Calculations on the aqueous cleavage of the Ti-N bond of Ti(OH)3-NHTi(OH)3 (a cluster model of the oxidised surface of a nitride of Ti) by water (helped by NH3) (3 further explicit waters, etchant at 1 mol/L, hydrolysis) with LC-ωPBE-D3(BJ)/SMD//B3LYP-D4 (remark: this method missed its lab check; the change with temperature is unreliable; the metal has fewer neighbors than in many solids, so may react far more easily than its film; the metal may hold too few waters; ωB97M-V's barriers on metals are below measured ones; forms with a further bridge, which can be much lower, were left out) yield a base-10 logarithm of the per-bond Eyring rate in s⁻¹ at 80 °C and an etchant concentration of 1 mol L⁻¹ of 7.9.
Calculations on the reaction Ru(chd)(CO)3* + O* → Ru(cyclo[CH2CHCHCHCHCH])(CO)3* + OH* on Ru(10-11) (chd: 1,3-cyclohexadiene) with rev-vdW-DF2 (remark: a lower path, on which other bonds change too, may exist) yield a C-H bond length in the transition state (breaking bond) of 1.53 angstrom, a hydrogen-oxygen distance in the activated complex (bond being formed) of 1.15 angstrom, a TS imaginary mode frequency with a frozen slab (absolute value) of 1148 1/cm, a net Bader charge of the adsorbate at the transition state of -1.99 e and an E_ZPE(TS) − E_ZPE(IS) of -0.16 eV.
With r2SCAN+rVV10, we obtain for nitrogen-doped HfO2, monoclinic P21/c polymorph, 9.38% anion-site substitution, 4.69% of O sites vacant as compensation (stress-free, Hf32O55N6 cell) a Bader charge of Hf (average) of 2.68 e, a Bader charge of O (average) of -1.37 e and a Bader charge of N (average) of -1.77 e.
Calculations on aqueous-phase Si–C scission by F⁻ in the Si(OH)3-CH2SiH3 cluster model of SiC or SiCO (4 further explicit waters, etchant at 1 mol/L, associative path) with ωB97M-V/C-PCM//B3LYP-D4 (remark: this method missed its lab check) yield a Gibbs free energy of activation ΔG‡ at 25 °C for the greatest climb from the reactants or any previously reached minimum of 128.3 kJ/mol and a base-10 logarithm of the per-bond Eyring rate in s⁻¹ at 25 °C and an etchant concentration of 1 mol L⁻¹ of -9.7.
Calculations on oxygen interstitial defect in a-Ga-Zn-O, Ga/Zn = 2/1 (at a site where it rests at charge 0 as a peroxide ion, with O bonded to Ga at 2.06 Å, Ga at 2.22 Å, and O bonded to Ga at 1.95 Å, Ga at 2.08 Å, Fermi level at the conduction band minimum, against ½O2) with HISS (remark: a learned potential made the glass; not checked against measurements, and a related check on crystals missed; one site in one model) yield a defect formation energy E^f[X^q] for q = 0 of 1.38 eV and a defect formation energy E^f[X^q] for q = -2 of -2.36 eV.
Calculations on the vapor-phase oxidative addition (OA) step RhCl(PF3) + SiH2Cl2 → RhH(SiHCl2)Cl(PF3) with collision theory for hard spheres 5 Å across (remark: not checked against measurements; no saddle was found, and the real rate may be far lower; needs a change of spin, so may be far slower; may be far slower at low pressure) yield a base-10 logarithm of an upper bound to the singlet-path bimolecular rate constant in cm³ molecule⁻¹ s⁻¹ at 100 °C in the high-pressure limit of -9.6, a base-10 logarithm of an upper bound to the singlet-path bimolecular rate constant in cm³ molecule⁻¹ s⁻¹ at 200 °C in the high-pressure limit of -9.5, a base-10 logarithm of an upper bound to the singlet-path bimolecular rate constant in cm³ molecule⁻¹ s⁻¹ at 300 °C in the high-pressure limit of -9.5 and a base-10 logarithm of an upper bound to the singlet-path bimolecular rate constant in cm³ molecule⁻¹ s⁻¹ at 400 °C in the high-pressure limit of -9.5.
Calculations on the reaction Si2H6(g) + H* → SiH3* + SiH4(g) (exchange with a surface group; the molecule's Si atom gives one of its own H atoms to the leaving group, and takes the surface's) at a surface Si atom on H-covered Si(110) (1.25 nm² cell) with HSE06-D3(BJ)//r2SCAN+rVV10 (remark: not checked against measurements) yield an adsorption energy before reaction (negative if bound) of -0.33 eV, a reaction energy from separated reactants to separated products of -0.30 eV, an energy change from separated reactants to products still adsorbed on the surface of -0.53 eV and an energy cost of desorbing the gaseous product from the surface of 0.23 eV.
Calculations on the production of OH⁻ plus Mo(OH)3 by dissociative attachment of a free electron to vapor-phase Mo(OH)4 with PBE0-D3(BJ)//ωB97X-D3(BJ) (remark: not checked against measurements) yield a reaction threshold energy from thermochemistry at 0 K of 1.94 eV.
Calculations on an In atom (bonded to 5 O; 2.36 Å from the defect) at an O vacancy (charge +2; the missing O was bonded to 1 In and 2 Zn; nearest metals Zn at 2.2 Å, In at 2.4 Å, Zn at 3.0 Å, Ga at 3.1 Å and Ga at 3.2 Å) in low-density non-crystalline InGaZnO4 (mass density 5.24 g/cm³) with DFT-r2SCAN (remark: not checked against measurements; a learned potential made the glass; without the cell's charged background, about 0.2 eV higher per unit of positive charge; with the core hole its sign may differ) yield an initial-state In 1s core-level binding energy shift relative to the In average in the defect-free film of 1.00 eV and a defect-induced initial-state shift in the In 1s binding energy of the same atom of 0.86 eV.
Calculations on gaseous Si(OCH3)2(CH2CH2CH3)(OB(OSiH3)2) with ωB97X-D3(BJ) yield a dipole moment μ of 0.96 D.
With rev-vdW-DF2//r2SCAN+rVV10, we obtain for the reaction O-H* + HfCl4 → O-HfCl3* + HCl at a full inhibitor layer of pyridine (bound by pyridine + H* → C5H6N*; 1.4 per nm²), less one molecule per cell, on amorphous TiO2 surface with an OH density of 4.1 nm⁻² (1.46 nm² cell) (remark: not checked against measurements; one patch of a glass that a learned potential made) a transition-state energy referenced to the reactants at infinite separation of -0.75 eV, a transition-state energy relative to the adsorbed state of 1.30 eV, a shift of the transition-state energy by the inhibitor, inhibited less uninhibited surface, each at its best site of 0.43 eV, a reaction energy before product desorption, relative to the separated reactants of -0.98 eV and a reaction energy from the separated reactants to the separated products of -0.64 eV.
With DFT-PBEsol, we obtain for Ru_Al in L12 scandium trialuminide (remark: not checked against measurements) a ΔE^f (hydrostatic, ΔV/V0 = -1.5%) of -24 meV, a ΔE^f (hydrostatic, ΔV/V0 = +1.5%) of 25 meV, a change in defect formation energy at -2% biaxial strain in the (001) plane, most favorable orientation of -69 meV, a change in defect formation energy at +2% biaxial strain in the (001) plane, most favorable orientation of 19 meV, a ΔE_form (-1% strain, uniaxial stress ∥ [100], most stable orientation) of -20 meV and a ΔE_form (+1% strain, uniaxial stress ∥ [100], most stable orientation) of 5 meV.
With PW6B95-D3(BJ)//ωB97X-D3(BJ) (ωB97X-V for some structures), we obtain for an intermediate complex in the ligand exchange MoOCl4 + AlH3 → MoH(O)Cl3 + AlH2Cl in the gas phase (singlet, with both the old and the new bonds) (remark: not checked against measurements) a relative enthalpy at 298 K (vs. separated reactants) of -96.8 kJ/mol.
With harmonic transition-state theory on optB88-vdW//rev-vdW-DF2, we obtain for the reaction Mo(N(CH3)2)* + H* → Mo* + HN(CH3)2* on Mo(321) (remark: the same calculation in rev-vdW-DF2 missed its lab check on barriers; the saddle is only one stage's, and another may be higher; the barrier may be too low, as DFT didn't follow the whole path; DFT didn't follow the whole path) a log10 of the forward rate constant in s⁻¹ at 200 °C, per site at unit coverages of -4.2, a log10 of the forward rate constant in s⁻¹ at 300 °C, per site at unit coverages of -1.2, a log10 of the forward rate constant in s⁻¹ at 400 °C, per site at unit coverages of 1.0 and a log10 of the backward rate constant in site⁻¹ s⁻¹ at 300 °C and unit coverages of 7.0.
With harmonic transition-state theory on optB88-vdW//rev-vdW-DF2, we obtain for the reaction Ta(cyclo[CCHCHCHCH])(Cp)* → Ta(Cp)* + cyclo[CCHCHCHCH]* on Si-terminated TaSi2(10-12) (remark: the same calculation in rev-vdW-DF2 missed its lab check on barriers) a decadic logarithm of the forward rate coefficient in s⁻¹ at 200 °C of 4.7, a decadic logarithm of the forward rate coefficient in s⁻¹ at 300 °C of 6.2, a decadic logarithm of the forward rate coefficient in s⁻¹ at 400 °C of 7.3 and a log10 of the backward rate constant in site⁻¹ s⁻¹ at 300 °C and unit coverages of 2.1.
Calculations on the gas-phase reaction ZnCl2(PMe3) → ZnCl2 + PMe3 with PBE0-D3(BJ) yield a Zn-P bond distance to the departing ligand in the reactant complex of 2.386 angstrom, a total Wiberg-Mayer bond order to the leaving ligand of 0.31, a relaxed force constant of the cleaved bond, before cleavage of 84 N/m, a q_Bader(leaving ligand) in the reactant of 0.28 e and a ΔE_elec for dissociation into unrelaxed fragments of 167 kJ/mol.
Calculations on the gas-phase reaction SnF4 + NH3 → SnF3(NH2) + HF with transition-state theory on ωB97M-V//PBE0-D3(BJ) (remark: not checked against measurements; the saddle lies below the separated products; the reactants first form a complex; the barrier from the reactants' complex may be much higher) yield a log10(k′/s⁻¹), with k′ the pseudo-first-order rate constant at 100 Pa co-reactant and 200 °C of 3.3, a log10(k′/s⁻¹), with k′ the pseudo-first-order rate constant at 100 Pa co-reactant and 300 °C of 3.3 and a log10(k′/s⁻¹), with k′ the pseudo-first-order rate constant at 100 Pa co-reactant and 400 °C of 3.2.
With ωB97M-V/SMD//B3LYP-D4, we obtain for Si–O bond cleavage in Si(OSiH3)F2-OSiH3 (a cluster model of SiO2) by HF2⁻ in aqueous solution (3 further explicit waters, etchant at 1 mol/L, a second alternative to the lowest path found, associative path) (remark: this method missed its lab check) a Gibbs free energy of activation ΔG‡ at 25 °C for the greatest climb from the reactants or any previously reached minimum of 24.7 kJ/mol.
Calculations on gaseous AsCl with PBE0-D3(BJ) yield an electric dipole moment of 1.28 D, a HOMO energy, E_HOMO of -6.75 eV, a calculated HOMO/LUMO gap, ΔEH-L of 3.81 eV, a zero-point vibrational energy of 2.6 kJ/mol, a molar entropy under standard conditions of pressure, 298 K of 248 J/(mol K) and a harmonic wavenumber of the strongest infrared band of 428 1/cm.
With r2SCAN-D4//ωB97X-D3(BJ), we obtain for F atom elimination from CF2BrI upon gas-phase electron capture to leave the CFBrI⁻ anion (remark: not checked against measurements) a reaction threshold energy from thermochemistry at 0 K of 2.26 eV.
With ωB97M-V//ωB97X-D3(BJ), we obtain for anion dissociation (PO2⁻ → PO⁻ + O, gas phase) (remark: not checked against measurements) a D(0 K) of 7.49 eV.
With collision theory for hard spheres 5 Å across, we obtain for the insertion reaction TaF5 + SiH2 → Ta(SiH2F)F4 in the gas phase (remark: not checked against measurements; no saddle was found, and the real rate may be far lower; may be far slower at low pressure) an upper-bound log₁₀[k∞(100 °C)/(cm³ molec⁻¹ s⁻¹)] of -9.4, an upper-bound log₁₀[k∞(200 °C)/(cm³ molec⁻¹ s⁻¹)] of -9.3, an upper-bound log₁₀[k∞(300 °C)/(cm³ molec⁻¹ s⁻¹)] of -9.3 and an upper-bound log₁₀[k∞(400 °C)/(cm³ molec⁻¹ s⁻¹)] of -9.2.
Calculations on the model's 2 O atoms bonded to one Hf and one In in the amorphous HfO2 in a stack of HfO2 on In-terminated InAs(001) with PBEsol on HSE06 geometries (remark: atoms' shifts narrowly missed their lab check; one small model of the interface) yield an average initial-state binding-energy shift ΔEB of the O 1s level from its mean in the interior of the amorphous HfO2 of -0.62 eV, a min. initial-state O 1s CLS (vs. a-HfO2 interior average) of -0.71 eV and a maximum O 1s binding-energy shift in the initial-state approximation, referenced to the mean in the amorphous HfO2 interior of -0.53 eV.
With DD-PBE0, we obtain for an interstitial O2 molecule in amorphous In-Ga oxide (In:Ga = 2:1) (at a site beside a void where it rests at charge 0 as a triplet O2 molecule, with O bonded to no metal, and O bonded to no metal, Fermi level at the conduction band minimum, against O2 gas) (remark: a learned potential made the glass; not checked against measurements, and a related check on crystals missed; without dispersion; one site in one model) a defect formation energy E^f[X^q] for q = 0 of 1.22 eV and a defect formation energy E^f[X^q] for q = -1 of 0.80 eV.
With ωB97M-V//ωB97X-D3(BJ), we obtain for gaseous RuMeCl3 (name: trichloro(methyl)ruthenium) (remark: a ground state's spin is unsure) an E(cation//cation) − E(cation//neutral) of -0.12 eV and an anion energy change on optimisation from the neutral molecule's geometry of -0.80 eV.
Calculations on a threefold-coordinated N with a dangling bond (bonded to three Ga) near the Al2O3/Al0.25Ga0.75N(0001) interface (1.0 Å into the Al0.25Ga0.75N from interface 2, the N face, (000-1), of Al0.25Ga0.75N against Al2O3, total charge +1, reaction: among the atoms of N-H + H on an anion, a step that breaks N-H and O-H and forms N-H and O-H) with DFT-r2SCAN (remark: one path at one site in one model; a more direct path may be much lower; a higher saddle may be missing; not checked against measurements) yield a ΔE of the transition state vs. lone neutral DB, free H2 and one hole at E_VBM(Al0.25Ga0.75N) of -1.19 eV.
With transition-state theory on optB88-vdW//r2SCAN+rVV10, we obtain for the reaction O-H* + Mo(MeCp)(CO)2(NO) → O-Mo(CO)2(NO)* + MeCpH (Mo(MeCp)(CO)2(NO) = dicarbonyl(methylcyclopentadienyl)(nitrosyl)molybdenum) on amorphous Al2O3 surface with an OH density of 7.2 nm⁻² (1.11 nm² cell, gas at 10 Pa) (remark: r2SCAN+rVV10 missed its lab check on sticking probabilities; a higher saddle may lie on the way; crowded by its periodic images; one patch of a glass that a learned potential made; the slab has a lower form; with estimated vibrations) an Arrhenius activation energy at 250 °C, relative to the adsorbed state of 1.11 eV, a log10 of the rate constant from the adsorbed state in s⁻¹ at 250 °C of 1.7, a log10 of the reverse rate constant in s⁻¹ at 250 °C of 10.0 and a log10 of the reactive sticking probability at 250 °C of -6.7.
With harmonic transition-state theory on r2SCAN+rVV10//rev-vdW-DF2, we obtain for the reaction NiCp2* → Ni(Cp)* + (Cp)* on Ni/Si-terminated NiSi(111) precovered with 1.9 (Cp) per nm² (1.54 nm² cell) (remark: the same calculation in rev-vdW-DF2 missed its lab check on clean surfaces' barriers; any barrier to entering the layer is left out; DFT didn't follow the whole path; may be too fast, as any rise to the separated fragments isn't counted) a log10 of the reactive uptake coefficient at 300 °C, excluding site blocking by the layer of -4.1.
Calculations on an O atom (in ClMoO2; bonded to Mo; one of 2 alike) of the adsorbed product of the step Si-H* + MoO2Cl2 → Si-MoO2Cl* + HCl on H-terminated Si0.5Ge0.5(100)-(2×1) (one H per dimer atom) (coverage 0.82 per nm²) with r2SCAN+rVV10 (remark: one random arrangement of the alloy; the product may have lower forms) yield a bonded O–Mo distance of 1.69 angstrom and a vertical distance above the highest heavy atom of the adsorbate-free surface of 1.7 angstrom.
With HISS, we obtain for oxygen vacancy with incorporated hydrogen near the interface of amorphous SiO2 on amorphous InGaZnO4, model 2 (5.7 Å into the amorphous SiO2 from interface 1) (remark: one site in one model; shallow levels aren't counted; the passivant doesn't stay bonded at the defect; its depth differs with its charge) an equilibrium trap charge state with EF at Ev of a-InGaZnO4 of 3 e and a q(EF = E_CBM), a-InGaZnO4 of 1 e.
Calculations on a vacuum-separated HfO2 (001) slab containing 6 cation planes and constructed from the non-centrosymmetric orthorhombic structure (space group Pca2_1) (polar axis c, 1×2 cell, with 2 × (OH⁻ added on the positive face and H⁺ added on the negative face), doped with 1 La for Hf and 1 F for O per 52 Å² cell, dopants in the outermost cation layer at the polarization's negative face) with LDA on r2SCAN+rVV10 geometries (remark: not checked against measurements) yield a solution energy (taking up hexagonal La2O3 and HF and giving off monoclinic HfO2 and H2O) of -2.969 eV per La.
With rev-vdW-DF2//r2SCAN+rVV10, we obtain for the removal of one surface atom as H2O(g) on structurally rearranged amorphous SiO2 carrying free OH groups after adsorbing 4.1 HF molecules per square nanometer (1.45 nm² cell) (remark: not checked against measurements; a rebuilt layer, which a real surface needn't reach; an upper bound; one patch of a glass that a learned potential made) a lowest removal energy found among the sites, with any ligands supplied by the surface of 0.79 eV.